First-principles data

ωB97X-D3(BJ) gives gaseous PtI2(CO)2 a dipole moment of 0.00 D.
ωB97X-D3(BJ) predicts that gaseous Ru(CH2CHCH2)2(cod) (cod: 1,5-cyclooctadiene) has a dipole moment of 0.11 D.
ωB97X-D3(BJ) predicts that gaseous Ta(CH3)3(NH2)Cl has a dipole moment of 3.55 D.
ωB97X-D3(BJ) predicts that gaseous Rh(acac)Cl2 (acac: acetylacetonate) has a dipole moment of 7.55 D.